Simulation summary

Q: What does DFT (r2SCAN) give for Pb substituting for In in In2Ga4As3Sb3 in P31m (1 in 6) (remark: doubtful)?
A: The net spin moment of the cell is 0.500 μB and the largest spin moment on one atom is 0.056 μB.

Q: What does GAM give for the (101̄0) surface of MgYPd in P6̄2m (thickness t = 12.8 Å)?
A: The work function is 3.0 eV.

Q: What does PET-OMat-S (machine-learned potential) give for Co₃Si in Cmcm?
A: The formation energy is -0.3 eV per atom.

Q: What does optB86b-vdW give for a neutral vacant Mo site (Vac_Mo) (site 1 of 2) in ordered W₀.₂Mo₀.₈N in P6̄m2 (40-atom host supercell) (remark: doubtful: the cells may differ in a second way, such as a distortion that only some of them made, so their differences needn't come from the stated change)?
A: The density of states within about 0.4 eV of the Fermi level is 0.457 states/eV per atom.

Task: estimate the DFT (r2SCAN) result for a Ga dopant on an Al site (Ga_Al) (site 6 of 6) in Al₆N₂P₃As in Cm (1 of 18 replaced).
Answer: lattice constant a 13.58 Å, lattice constant b 3.626 Å, lattice constant c 8.492 Å, mean distance from the doped site to its nearest neighbour 1.999 Å and change in volume per atom 0.077 %

Q: What does DFT-PBEsol give for the (001) surface of MgTi₄N₅ in Immm (thickness t = 22.4 Å)?
A: The work function is 3.3 eV.

Task: estimate the DFT (r2SCAN) result for RhCo₃Ni₂ in P3m1.
Answer: elastic constant C13 128.8 GPa, elastic constant C33 394.7 GPa, elastic constant C44 83.96 GPa, largest spin moment on one atom 2.007 μB, Poisson's ratio (Hill average) 0.313 and longitudinal speed of sound in a polycrystal 6.063 km/s

Q: What does BEEF-vdW give for the (110) surface of Sc₂RuZn₂ in I4/mmm (thickness t = 9.1 Å) (remark: doubtful: it includes the strain energy of another functional's geometry)?
A: The surface energy is 1.3 J/m².

Q: What does DFT (r2SCAN) give for Cd substituting for Sb in a sheet of ScSbSe3 (1 in 4) (remark: doubtful)?
A: The work function is 6.2 eV.

Q: What does DFT-PBEsol give for the (100) surface of LiSrBi in Pnma (thickness t = 12.1 Å)?
A: The electron affinity is 3.2 eV.

Task: estimate the DFT-PBEsol result for a neutral native Pb interstitial (Pbᵢ) in PbCo₂F₆ in P3̄1m (27-atom host supercell).
Answer: calculated widest gap near the Fermi level 0.341 eV

Q: What does DFT (r2SCAN) give for CrRh₃ in Pm3̄m?
A: The lattice constant a is 3.785 Å, the density is 11.04 g/cm³, the mean distance to the nearest neighbour is 2.677 Å and the shortest distance between two atoms is 2.677 Å.

Q: What does HSEsol give for the (101) surface of Cu₂ZnBr₄ in I4̄2m (thickness t = 5.0 Å)?
A: The calculated band gap is 3.6 eV.

Task: estimate the HISS result for AgPtCu₁₀ in I4/mmm.
Answer: density of states within about 0.4 eV of the Fermi level 0.195 states/eV per atom

Task: estimate the hybrid DFT (HSE06) result for ZrFe₂Zn₂₀ in Fd3̄m.
Answer: formation energy 0.0 eV per atom

Task: estimate the hybrid DFT (HSE06) result for the (100) surface of Ru₂PtAl₃ in Cmmm (thickness t = 8.4 Å).
Answer: density of states within about 0.2 eV of the Fermi level 0.332 states/eV per atom